DFT results

With r2SCAN+rVV10, we obtain for a neutral vacancy on the Te sublattice (site 1 of 3) in Pb6S2SeTe3 (C2) (36-atom supercell, referenced to the pure elements) (remark: doubtful: it includes the strain energy of another functional's geometry) a defect formation energy of 2.39 eV.
Calculations on a neutral vacancy on the Nb sublattice in Mn3Nb6O11 (P-3m1) (40-atom supercell, referenced to the pure elements) with r2SCAN+rVV10 (remark: not the ground state; doubtful: it includes the strain energy of another functional's geometry) yield a defect formation energy of 3.60 eV.
Calculations on neutral antisite Al on the As sublattice (site 5 of 7) in Al2Ga4InAs7 (R3m) (42-atom supercell, referenced to the pure elements) with PET-OMat-S+D3(BJ) (machine-learned potential) yield a defect formation energy of 2.35 eV.
With BEEF-vdW, we obtain for neutral antisite Ca on the Mn sublattice in Mn2CaBaO5 (P4/mmm) (36-atom supercell, referenced to the pure elements) (remark: not the ground state; doubtful: it includes the strain energy of another functional's geometry) a defect formation energy of -1.36 eV.
With PBEsol, we obtain for a neutral Pt vacancy (8-fold site) in Hf5Pt3 (I4/mcm) (32-atom cell, Hf-rich) a defect formation energy of 2.27 eV.
Calculations on neutral antisite Re on the Se sublattice (next to 3 Mo) in ReMo3S4Se4 (Imm2) (24-atom supercell, referenced to the pure elements) with HSE06 (remark: doubtful: it includes the strain energy of another functional's geometry) yield a defect formation energy of 6.66 eV.
With r2SCAN, we obtain for a neutral vacancy on the Y sublattice (site 3 of 3) in ordered Y3Sc0.5Al0.5N4 (R-3m) (48-atom supercell, referenced to the pure elements) a defect formation energy of 8.74 eV.
Calculations on neutral antisite Ga on the P sublattice (site 1 of 4) in ordered In0.125Ga0.875P0.875As0.125 (Cm) (32-atom supercell, referenced to the pure elements) with r2SCAN+D4 yield a defect formation energy of 2.85 eV.
With r2SCAN, we obtain for a neutral vacancy on the Mg sublattice (site 5 of 5) in InAgMg14 (P4/mmm) (32-atom supercell, referenced to the pure elements) a defect formation energy of 0.86 eV.
With PBEsol, we obtain for a neutral O interstitial defect in NiAgTe2 (R-3m) (28-atom supercell, referenced to the pure elements) (remark: doubtful: the cell isn't fully relaxed) a defect formation energy of -0.73 eV.
Calculations on a neutral vacancy on the O sublattice (4-fold site) in BiSc6O12 (R-3) (38-atom supercell, referenced to the pure elements) with HSE06 (remark: doubtful: it includes the strain energy of another functional's geometry) yield a defect formation energy of -2.29 eV.
With r2SCAN, we obtain for a neutral vacancy on the Co sublattice (6-fold site) in Co3Hf2Si4 (P2_1/c) (36-atom supercell, referenced to the pure elements) a defect formation energy of 1.89 eV.
Calculations on a neutral Rh-on-Sb antisite in Zr6RhSb2 (P31m) (27-atom cell, from the pure elements) with r2SCAN yield a defect formation energy of 1.75 eV.
With r2SCAN, we obtain for a neutral vacancy on the S sublattice (site 2 of 2) in Sn3PS4F3 (R3) (33-atom supercell, referenced to the pure elements) (remark: doubtful: it includes the strain energy of another functional's geometry) a defect formation energy of 0.72 eV.
With vdW-DF, we obtain for a neutral vacancy on the Rh sublattice in InAg2Rh (P4/mmm) (32-atom supercell, referenced to the pure elements) (remark: doubtful: it includes the strain energy of another functional's geometry) a defect formation energy of 0.66 eV.
Calculations on neutral antisite Au on the Y sublattice in Bi2AuY (P4/mmm) (32-atom supercell, referenced to the pure elements) with vdW-DF-cx (remark: doubtful: it includes the strain energy of another functional's geometry) yield a defect formation energy of 2.92 eV.
With vdW-DF-cx, we obtain for the neutral Ga self-interstitial in SnGa7Ba2 (P-4m2) (30-atom supercell, referenced to the pure elements) (remark: doubtful: it includes the strain energy of another functional's geometry) a defect formation energy of 2.22 eV.
Calculations on a neutral vacancy on the Nb sublattice in InNb4Te4Se4 (F-43m) (52-atom supercell, referenced to the pure elements) with r2SCAN+SOC (remark: doubtful: it includes the strain energy of another functional's geometry) yield a defect formation energy of 2.56 eV.
With MACE-MPA-0 (machine-learned potential), we obtain for a neutral vacancy on the Ba sublattice (site 1 of 2) in Cu2RuBa3O9 (P-3m1) (30-atom supercell, referenced to the pure elements) a defect formation energy of 7.81 eV.
Calculations on a neutral Mo-on-W antisite in TiTaWMo (F-43m) (32-atom cell, from the pure elements) with HSE06 (remark: doubtful: it includes the strain energy of another functional's geometry) yield a defect formation energy of -0.28 eV.
Calculations on a neutral Cd vacancy (next to 3 S and 1 Te) in Mg3Cd3S4Te2 (P3m1) (48-atom cell, from the pure elements) with LDA yield a defect formation energy of 2.47 eV.
With PET-OMat-S (machine-learned potential), we obtain for a neutral vacancy on the Ni sublattice (site 2 of 3) in Ni3RhFe4 (Pmma) (32-atom supercell, referenced to the pure elements) a defect formation energy of 1.90 eV.
Calculations on a neutral vacancy on the O sublattice (site 2 of 2) in Cu3La4S4O4 (Fmm2) (30-atom supercell, referenced to the pure elements) with r2SCAN+rVV10 yield a defect formation energy of 3.47 eV.
With WC, we obtain for a neutral Ga vacancy in YRu2Ga2B (P4/mmm) (24-atom cell, from the pure elements) (remark: doubtful: it includes the strain energy of another functional's geometry) a defect formation energy of 2.61 eV.
Calculations on a neutral vacancy on the Ge sublattice (site 3 of 3) in ordered Sn0.4Ge0.6Se0.4Te0.6 (R3m) (40-atom supercell, referenced to the pure elements) with PBEsol yield a defect formation energy of 0.23 eV.
Calculations on a neutral vacancy on the Ta sublattice in IrNbTa2 (P4_2/mmc) (32-atom supercell, referenced to the pure elements) with PBEsol yield a defect formation energy of 3.43 eV.
Calculations on a neutral C interstitial in LaPdIn4Ga2 (P4/mmm) (32-atom cell, from the pure elements) with MACE-MPA-0 (machine-learned potential) yield a defect formation energy of 2.24 eV.
With MACE-MPA-0 (machine-learned potential), we obtain for a neutral vacancy on the N sublattice (site 1 of 2) in Al2Zr8C3N3 (P-3m1) (48-atom supercell, referenced to the pure elements) a defect formation energy of 2.85 eV.
Calculations on neutral antisite S on the Se sublattice (next to 3 Cd and 1 Pb) in Cd3Pb3S4Se2 (Cm) (36-atom supercell, referenced to the pure elements) with PET-MAD-S 1.6 (machine-learned potential) yield a defect formation energy of -0.15 eV.
With BEEF-vdW, we obtain for a neutral H interstitial defect in Zn8Co4Hf (C2/m) (26-atom supercell, referenced to the pure elements) (remark: doubtful: it includes the strain energy of another functional's geometry) a defect formation energy of 0.19 eV.
Calculations on a neutral C interstitial defect in GaPdNb6 (Pm-3) (32-atom supercell, referenced to the pure elements) with HSE06 (remark: doubtful: it includes the strain energy of another functional's geometry) yield a defect formation energy of 0.55 eV.
Calculations on a neutral vacancy on the Ag sublattice in Ag4La3Ba (P4/mmm) (32-atom supercell, referenced to the pure elements) with r2SCAN yield a defect formation energy of 0.95 eV.